Calculated properties

substrate-free HfO2 film with a thickness of 2 cation layers, cut parallel to the (001) plane of the polar Pca21 crystal, polar axis [001], coverage of 2 H2O per 26 Å² on each face, with 1 H⁺ per 26 Å² shifted from the positive face to the negative face by r2SCAN+rVV10 (remark: not checked against measurements) => mean bond length in cation layer 1 (counted from the polarization's positive face) 2.130 Å, mean bond length in cation layer 2 (counted from the polarization's positive face) 2.126 Å